Simulation summary

Pb4S3Se (P2/m, #10), neutral Se_S defect (site 2 of 3), simulation box of 32 atoms by r2SCAN+rVV10 => mean outward shift of the defect site's first shell of neighbours 0.052 Å, largest shift of a host atom 0.060 Å